Crystal; Space group; Case; Theory; Result
SrPtGe2Si; I4mm; -; r2SCAN; bulk modulus 95 GPa
PdPt2B; Cmcm; -; r2SCAN; "electrons per atom (filled shells, Pd 4d) 9.3; band centre from the Fermi level (filled shells, Pd 4d) -2.77 eV; electrons per atom (filled shells, Pt 5d) 8.9; band centre from the Fermi level (filled shells, Pt 5d) -3.79 eV; electrons per atom (filled shells, B 2p) 2.4; band centre from the Fermi level (filled shells, B 2p) -5.64 eV"
Tl2CrSnF6; Pmmn; -; r²SCAN+U; "nearest neighbours (Cr–F) 1.95 Å; nearest neighbours (Sn–F) 2.12 Å; nearest neighbours (Tl–F) 2.66 Å"
Sc2AgAl; P4/mmm; -; r2SCAN; "states at the Fermi level per eV per atom of its element (Sc 3d) 0.81; states at the Fermi level per eV per atom of its element (Ag 4d) 0.077; states at the Fermi level per eV per atom of its element (Al 3p) 0.23"
CaRhBi2; Cmcm; -; r²SCAN+rVV10; "interband ε2 (3 eV) 15; interband ε2 (5 eV) 8.9"
Zr6TiAl5; Immm; -; r2SCAN; "electrons per atom (filled shells, Zr 4d) 3.2; band centre from the Fermi level (filled shells, Zr 4d) -1.69 eV; electrons per atom (filled shells, Ti 3d) 2.8; band centre from the Fermi level (filled shells, Ti 3d) -1.14 eV; electrons per atom (filled shells, Al 3p) 2.3; band centre from the Fermi level (filled shells, Al 3p) -2.51 eV"
CaRuAsF; P4/nmm; 99Ru Mössbauer parameters; r2SCAN; "isomer shift against Ru metal (Ru) -0.48 mm/s; quadrupole coupling (Ru) 0.36 mm/s; field gradient Vzz (Ru) 4.70 ×10²¹ V/m²; field gradient's asymmetry (Ru) 0.00"
Ba2As3O6Br; P21/m; -; r2SCAN; "electrons per atom (filled shells, Ba 5p) 5.9; band centre from the valence band top (filled shells, Ba 5p) -11.02 eV; electrons per atom (filled shells, As 4s) 1.3; band centre from the valence band top (filled shells, As 4s) -6.93 eV; electrons per atom (filled shells, As 4p) 1.8; band centre from the valence band top (filled shells, As 4p) -3.77 eV"
DyZn2; Imma; -; r2SCAN; "permittivity at 633 nm (ε1) -6.7; permittivity at 633 nm (ε2) 13"
Mg3InN; Pm-3m; -; r2SCAN; "absorption of a small sphere in water (400 to 700 nm) 30 μm²/μm³; absorption of a small sphere in water (700 to 1350 nm) 5.3 μm²/μm³"
MnPt5; Cmmm; -; r2SCAN; formation energy -0.36 eV/atom
CaNiIr2Al4; R-3m; -; r2SCAN; "site moments (Ca) 0.05 μB; site moments (Ni) 0.23 μB; site moments (Ir) 0.08 μB"
LaY2Sn; P4/mmm; -; r2SCAN; "resistivity times mean free path along worst axis 16.6 ×10⁻¹⁶ Ω m²; spin polarisation of current 0.0 %"
FeSn2(CN)6; P-3; -; HSE06; "calculated least direct gap 4.87 eV; calculated band gap with spin-orbit coupling 4.71 eV; calculated least direct gap with spin-orbit coupling 4.83 eV"
CaSc2Pd9; P4/mmm; -; r2SCAN; "reflectance (450 nm) 62 %; reflectance (550 nm) 58 %; reflectance (633 nm) 47 %; reflectance (650 nm) 47 %"
C7H13Cl3HgN2; Cc; -; r²SCAN+rVV10; "nearest neighbours (H–C) 1.08 Å; nearest neighbours (N–C) 1.33 Å; nearest neighbours (Hg–Cl) 2.40 Å"